Calculated properties

crystal & symmetry & theory & lowest optical phonon at the zone centre (negative if imaginary) [cm⁻¹] \\
\hline
GeSi3C3Sn & Amm2 & r2SCAN meta-GGA & 99.42 \\